Computed values

The point defect Ni$_{\mathrm{i}}$ in zincblende AlP [F-43m] was studied in DD-RSH-CAM (remark: a lower state may be missing; this method missed its lab check on levels), where its zero-phonon line for electron capture in charge state +2 equals 1.78 eV, its d$_{FC}$ (electron capture, initial charge state +2) equals 0.21 eV, its mean phonon energy of the q → q − 1 electron-capture transition with q = +2 equals 48 meV, its Huang–Rhys factor S (lower bound, electron capture, q = +2) equals 4.5, its classical nonradiative multiphonon (NMP) barrier for electron capture in charge state +2 equals 2.88 eV and its emission maximum assuming radiative electron capture by a center of charge +2 equals 1.57 eV.

Within r2SCAN meta-GGA, an O atom (bonded to 2 In and 1 Zn at 1.89 to 2.10 Å) in amorphous 4:2:3 indium-gallium-zinc oxide (undefected host, quenched structure no. 1) (remark: such values missed their lab check; a learned potential made the glass) is found to have a nuclear quadrupole coupling constant C_Q of ¹⁷O of 6.14 MHz and an asymmetry parameter η of the electric field gradient tensor of 0.23.

Within ωB97X-D3(BJ), gaseous GeCl3(OiPr)⁻ (doublet, anion of: trichloro(isopropoxy)germane) is found to have a zero point energy (ZPE) of 2.771 eV.

The reaction Si-CH3 + H2 → Si-H + CH4 of one molecule with one Si-CH3 bond in amorphous Si$_{40}$C$_{44}$H$_{60}$ (SiC:H, [H] = 42 at.%) (for the bond with the lowest-energy transition state found) was studied in rev-vdW-DF2 on r2SCAN+rVV10 geometries (remark: barely checked against measurements; the glass is a bond-switching model; probably about 0.2 eV too low, to judge by coupled cluster on molecules), where its E$_{TS}$ − E(lowest state of the molecule beside the bond) equals 2.00 eV.

Within rev-vdW-DF2 on r2SCAN+rVV10 geometries, the reaction Si-N + NH3 → Si-NH2 + H-N of one molecule with one Si-N bond in non-crystalline Si$_{2}$N$_{2}$O (arithmetic mean across 3 typical bonds) (remark: barely checked against measurements; a learned potential made the glass; probably about 0.2 eV too low, to judge by coupled cluster on molecules; at some sites the attacked bond doesn't fully break; at some sites a higher saddle may lie on the way) is found to have a transition-state energy relative to the gas-phase molecule and pristine glass of 2.67 eV.

Within HSE06 hybrid DFT, a Si vacancy near the interface of SiO2 on 4H-SiC(11-20) (2.2 Å past interface 2 into 4H-SiC, position bonded to 4 carbon atoms) (remark: one site in one model; the defect moves or rebonds away from this site; includes a wider rearrangement of the stack; this method missed its lab check) is found to have a Hubbard U of the defect level, U_eff, with q = +1 as the middle charge state of 1.31 eV, a Hubbard U of the defect level, U_eff, with q = 0 as the middle charge state of -0.41 eV and a Hubbard U of the defect level, U_eff, with q = -1 as the middle charge state of 1.10 eV.

Within r2SCAN-D4//ωB97X-D3(BJ), the gas-phase dissociative ionization e⁻ + CHF=CF → C2HF⁺ + F + 2 e⁻ (parent molecule: 1,2-difluorovinyl radical) (remark: not checked against measurements) is found to have a thermochemical reaction threshold ΔE(0 K) of 13.56 eV.

a missing O atom near the interface of Al$_{2}$O$_{3}$ with 4H-SiC(0001) (0.5 Å into the amorphous Al2O3 from interface 2, the C face, (000-1), of 4H-SiC against Al2O3, at a site bonded to 1 Al + 1 C) was studied in TASK (remark: one site in one model; includes a wider rearrangement of the stack; the carrier is trapped on other atoms nearby; not converged with the cell's size; the same calculation in HSE06 missed its lab check), where its Hubbard U of the defect level, U_eff, with q = 0 as the middle charge state equals 1.43 eV and its Hubbard U of the defect level, U_eff, with q = -1 as the middle charge state equals -0.29 eV.